Calculated properties

Crystal, Symmetry, Case, Method, Remark, Result
SnSi5C3Ge3, P3m1, -, DFT (LDA), doubtful, electronic density of states near the Fermi level (within about 0.4 eV) 0.232 states/eV per atom
disilver oxide, Pnma, -, LAK, -, electronic density of states near the Fermi level (within about 0.4 eV) 0.198 states/eV per atom
Al5Ga3P4As4, P1, -, DFT (r2SCAN), -, electronic density of states near the Fermi level (within about 0.4 eV) 0.262 states/eV per atom
TiFe2In, P4/mmm, ↑↓↑↓ spin order, DFT (PBEsol), -, electronic density of states near the Fermi level (within about 0.4 eV) 1.113 states/eV per atom; highest spin moment of any atom 0.535 μ_B; energy difference E − E(ferromagnetic start) 7.993 meV per Fe atom
Ca5Cd2, C2/c, -, DFT (LDA), -, electronic density of states near the Fermi level (within about 0.4 eV) 0.966 states/eV per atom
Ir2ZnAl, P4/mmm, -, GAM, doubtful, electronic density of states near the Fermi level (within about 0.4 eV) 0.324 states/eV per atom
SiCoGe, Pnma, +1% [010] uniaxial strain, N12, -, electronic density of states near the Fermi level (within about 0.4 eV) 0.578 states/eV per atom; strain energy 0.630 meV per atom; applied uniaxial stress (σ > 0 for tension) 1.327 GPa
CaRu4Sb12, Im-3, -, DFT (PBEsol), "doubtful: the average over energy may be far from the value at the Fermi level itself, and can even change the other way", electronic density of states near the Fermi level (within about 0.4 eV) 0.644 states/eV per atom
Sc6Mn3AlGa2C3, C2/m, -, MS-PBEl, -, electronic density of states near the Fermi level (within about 0.4 eV) 0.366 states/eV per atom
Cd8S3Se4Te, P4/mmm, -, hybrid DFT (HSE06), -, electronic density of states near the Fermi level (within about 0.4 eV) 0.042 states/eV per atom
Ba3La6CoCu2, P-31m, P-31m atomic arrangement with 67% mixed pairs, HSEsol, -, electronic density of states near the Fermi level (within about 0.4 eV) 1.302 states/eV per atom
Cu2CdSnTe4, P1, -, rev-vdW-DF2, -, electronic density of states near the Fermi level (within about 0.4 eV) 0.328 states/eV per atom